DFT results

fluorinated alpha-Al₂O₃(0001), 10.2 F/nm², reaction Al* + 3 F* + TMEDA(g) → Al vacancy + AlF3(TMEDA)(g) (TMEDA = tetramethylethylenediamine) at a top Al atom (originally bonded to 3 F and 3 O), after surface restructuring, in a cell of 1.37 nm²
functional: r2SCAN+rVV10
remark: not checked against measurements; the starting site has a lower form; the surface has many rebuilt forms, and lower ones may exist
overall ΔE per removed atom: 2.42 eV

gas-phase dissociative electron attachment e⁻ + Hf(CH2SiMe3)Cl3 → Hf(CH2SiMe3)Cl2 + Cl⁻
functional: B2GP-PLYP-D3(BJ)//ωB97X-D3(BJ)
remark: not checked against measurements
thermochemical threshold at 0 K: 1.94 eV

bixbyite diindium trioxide (Ia3̄, #206), Oᵢ-Mo(In) complex, charge +3, C1 symmetry, local vibrational mode: the only one found about its light atoms, mainly a stretch of O-O
functional: HSE06 at r2SCAN's lattice
remark: its lab check passed, but had no case like this; the defect has a further local mode, which wasn't calculated
vibrational frequency in the harmonic approximation: 1024 1/cm

the gas-phase ion-pair formation e⁻ + SiMe3Br → SiMe3⁺ + Br⁻ + e⁻
functional: B2GP-PLYP-D3(BJ)//ωB97X-D3(BJ)
remark: not checked against measurements
thermochemical threshold at 0 K: 7.22 eV